First-principles data

- RuCl2(CO)2 adsorbed on Ru(0001) precovered with 4.9 I per nm², 1.02 nm² cell: rev-vdW-DF2 net Bader charge on the adsorbate -0.53 e, work function change on adsorption 0.48 eV, highest harmonic wavenumber of the adsorbate 2000 cm-1
- CoCp(CO)2 adsorbed on Mo(110), with half a layer of O in threefold hollows (2×1), 0.89 intact molecules per nm²: r2SCAN+rVV10 net Bader charge on the adsorbate -1.32 e, work function change on adsorption -0.84 eV